First-principles data

fluorinated β-Ga2O3 (010) surface with an F coverage of 11.6 nm⁻², reaction Ga* + 3 F* + Htfac(g) → Ga vacancy + GaF2(tfac)(g) + HF(g) (tfac = trifluoroacetylacetonate) at a top Ga atom (originally bonded to 3 F and 2 O), 1.37 nm² cell
functional: ωB97M-V//r²SCAN+rVV10
remark: r2SCAN+rVV10 missed its lab check on which materials etch; the surface is metastable, as it has a lower form
overall reaction energy per atom removed: 3.95 eV

wurtzite GaN with Ca on 16.7% of the cation sites and Si on 16.7% of the cation sites, (0001) film at -2% biaxial strain, one quasi-random Ga32Ca8Si8N48 cell, single domain
functional: LDA
remark: not checked against measurements; functionals disagree widely
33 component of the piezoelectric stress tensor e: 0.53 C/m2

wurtzite ZnO with Ti on 2.08% of the cation sites and compensating vacancies on 2.08% of the cation sites, stress-free, one quasi-random Zn46TiO48 cell, lowest unconstrained path found for polarization reversal in 48 formula units
functional: HSE06 on r²SCAN+rVV10 geometries
remark: not checked against measurements
switching barrier Eb: 47.1 meV per formula unit

the gas-phase reaction W(NH2)6 → W(NH2)5 + NH2
functional: a collision-limit estimate on CCSD(T)//PBE0-D3(BJ)
remark: not checked against measurements
log10 of an upper bound on the high-pressure rate constant in s⁻¹ at 200 °C: -4.0
log10 of an upper bound on the high-pressure rate constant in s⁻¹ at 300 °C: 0.2
log10 of an upper bound on the high-pressure rate constant in s⁻¹ at 400 °C: 3.2

geminal-silanol-terminated α-quartz SiO2(0001) (9.7 OH nm⁻²), etch step (*O)2SiF2 + HBr(g) → (*O)SiBrF2 + *OH (HBr breaking the Si-O back bond), 1.44 nm² cell
functional: r²SCAN+rVV10
Si-Br distance at the transition state (a bond that the reaction forms): 2.40 Å
O-H distance at the transition state (a bond that the reaction forms): 0.98 Å
scissile Br–H bond length in the transition structure: 2.25 Å
scissile Si–O bond length in the transition structure: 1.93 Å

Cu self-adatom on Cu(111) with 25 at.% Al in the outermost layer
functional: RPBE
remark: not checked against measurements; the added element's arrangement is assumed
hopping barrier along the easiest diffusion direction: 0.082 eV

lone tungsten adatom on suspended monolayer graphene with a single C vacancy whose 3 bordering atoms are all nitrogen substitutionals, at its deepest site
functional: r²SCAN+rVV10
remark: a lower state that displaces an atom of the sheet isn't counted
distance from the sheet's mid-plane: 0.47 Å
Bader charge of W: 1.99 e
Hirshfeld magnetic moment of W: 0.00 μB
net spin moment: 0 μB
shortest tungsten–nitrogen distance: 1.79 Å
shortest tungsten–carbon distance: 1.96 Å

rutile SnO2, Ag atom occupying a Sn lattice site (Ag_Sn), with the pure elements as reservoirs
functional: HSE06
remark: not checked against measurements
formation energy (EF = Eg/2): 7.82 eV
lowest-formation-energy charge state at midgap: -1 e
E_form at the VBM (q = +1): 6.97 eV
E_form at the VBM (q = 0): 7.85 eV
E_form at the VBM (q = -1): 9.26 eV
E_form at the VBM (q = -2): 12.05 eV

Al(EtCp)(CH3)2 adsorbed on Al/Ni-terminated NiAl(110)
functional: rev-vdW-DF2
shortest Al-Ni distance (adsorbate Al, surface Ni): 2.52 Å
shortest bond from adsorbate Al to surface Al: 2.76 Å
shortest C-Ni distance (adsorbate C, surface Ni): 2.08 Å
shortest C-Al distance (adsorbate C, surface Al): 2.16 Å
longest intra-adsorbate Al-C bond length: 2.46 Å
maximum C–C bond distance in the adsorbate: 1.52 Å

B in place of one N atom in the top plane of the N-terminated ε-TaN(10-11) surface
functional: rev-vdW-DF2
B height above the topmost atoms of the clean surface: 0.34 Å
B offset from the lattice site: 0.34 Å
nearest-neighbor B–Ta distance: 2.12 Å
Bader charge on B: -1.07 e
largest shift in a host atom's position: 0.08 Å

Si(100)-(2×1), with one OH and one H on each dimer, and every OH on the same side of the row, surface O atom (bonded to H and Si, and to Al of the adsorbate; donating an H bond to O; level with the adsorbate-free surface's top heavy atom) beside intact adsorbed AlHMe2, coverage 0.85 per nm²
functional: r²SCAN+rVV10
bond distance R(O–H): 0.98 Å
bond distance R(O–Si): 1.73 Å
d(O–Al_ads): 1.93 Å
r(H···O) as hydrogen-bond donor: 2.02 Å

GaAs (F-43m) with Te on 6.25% of the As sites (1.4×10²¹ cm⁻³), periodic array of neutral dopants, at the undoped r2SCAN lattice, no spin-orbit coupling
functional: TASK on r²SCAN geometries
remark: not checked against measurements
Fermi velocity relative to that of the undoped band, corrected for supercell zone folding: 1
spectral weight retained by the unfolded band at EF: 98 %
site-projected band weight on Te (Fermi surface): 3.8 %
replaced-atom character of the undoped band at the Fermi surface: 2.4 %

dissociative attachment process e + HfH4 → H⁻ + HfH3 in the gas phase
functional: r²SCAN-D4//ωB97X-D3(BJ)
remark: not checked against measurements
0 K thermochemical threshold energy: 2.59 eV

Lu,Nb-codoped polar orthorhombic HfO2 (Pca2₁) with 3.12% Lu and 3.12% Nb on the cation sites, stress-free, one quasi-random Hf30LuNbO64 cell, single domain, axis 1 the long one and 3 along the polarization as counted from fluorite
functional: r2SCAN
remark: not checked against measurements
stiffness coefficient C44: 95 GPa
stiffness coefficient C55: 91 GPa
stiffness coefficient C66: 134 GPa

one Bi atom on free-standing monolayer 1H-WSe2 with one W vacancy
functional: RPBE on r²SCAN+rVV10 geometries
remark: not checked against measurements; a trap on the path costs more to leave; from below, a trap on the path costs more to leave; assumes that the spin changes freely; leaving the opening costs more
energy barrier for penetration through the sheet from above, measured from the landing site: 1.44 eV
Ea for penetration of the sheet from below, from the landing site: 1.44 eV

GaN, O atom occupying a N lattice site (O_N), charge +1, C3v symmetry, local vibrational mode: the 2nd highest of 2, in a phonon gap
functional: r2SCAN
fraction of the mode's kinetic energy localized on the defect's O atom: 0.85
fractional contribution to the mode kinetic energy from a Ga neighbour 2.04 Å away from the O of the defect: 0.02
inclination to the c axis of the motion of the oxygen atom in the defect: 1 deg